Calculated properties

Within HSE, Ga on Al's site next to Mg on Al's site in θ-Al2O3 (C2/m) (charge +1, spin 1, on the Al site with 4 O at a mean 1.77 Å and the Al site with 6 O at a mean 1.93 Å, about C1 symmetry, nucleus: O with 2 Al at 1.83 to 1.97 Å and 1 Mg at 2.12 Å, with the most spin) is found to have a Fermi contact hyperfine coupling a_iso of ¹⁷O of -25.1 MHz, an anisotropic ¹⁷O hyperfine coupling constant b (A∥ = a + 2b) of -60.9 MHz, a ¹⁷O NQCC of -13.8 MHz, an EFG asymmetry (Vxx − Vyy)/Vzz of 0.30, a spin density integrated over the atom's Voronoi cell of 0.805 electrons and a Ns↑ − Ns↓ in the atom's PAW sphere of 0.012 electrons.
The W(Hf)–Al(Hf) center in monoclinic HfO2 (P21/c) (charge -2, spin 3/2, about C1 symmetry, nucleus: O with 2 Hf at 2.04 to 2.13 Å and 1 W at 2.16 Å, 2.16 Å from the atom with the most spin) was studied in HSE, where its Fermi contact hyperfine coupling a_iso of ¹⁷O equals 2.79 MHz, its anisotropic ¹⁷O hyperfine coupling constant b (A∥ = a + 2b) equals 1.17 MHz, its ¹⁷O NQCC equals -2.42 MHz, its EFG asymmetry (Vxx − Vyy)/Vzz equals 0.49, its spin density integrated over the atom's Voronoi cell equals 0.070 electrons and its Ns↑ − Ns↓ in the atom's PAW sphere equals -0.001 electrons.